DFT results

slab model of the tetragonal Hf$_{0.5}$Zr$_{0.5}$O$_2$ (101) surface (P42/nmc, free-standing, 6 cation layers), 3.6 × 3.6 × 5.2 Å indexing cell, Hf,Zr alternating planes, bare, 2 Ga_Hf with 1 V_O per 45 Å² cell, surface-cation-layer dopants / r2SCAN+rVV10 (remark: not checked against measurements; the doped film is only metastable) / Ga incorporation energy per Ga (β-Ga$_2$O$_3$ in, monoclinic HfO$_2$ out): 0.247 eV per Ga / doping-induced change in the vacuum level difference (dopant-side surface minus opposite surface): 0.02 eV
a free-standing (0001) film of 7 cation layers cut from α (corundum, R-3c) Al2O3, indexed on a 4.8 × 4.8 × 13.0 Å cell, 2×2 cell, bare, doped with 1 Ga for Al per 78 Å² cell, dopants in the second cation layer / PBEsol on r2SCAN+rVV10 geometries (remark: not checked against measurements) / solution energy (taking up β-Ga2O3 and giving off corundum): 0.230 eV per Ga / doping-induced change in the vacuum level difference (dopant-side surface minus opposite surface): -0.01 eV
a free-standing (0001) film of 7 cation layers cut from wurtzite (P63mc) ZnO, 2×2 cell, with 2 × (OH⁻ added on the positive face and H⁺ added on the negative face), doped with 1 Ga for Zn and 1 N for O per 36 Å² cell, dopants in the middle layers / one-shot HSE06 on r2SCAN+rVV10 orbitals and geometries (remark: not checked against measurements) / solution energy (taking up β-Ga2O3 and NH3 and giving off wurtzite ZnO and H2O): 1.295 eV per Ga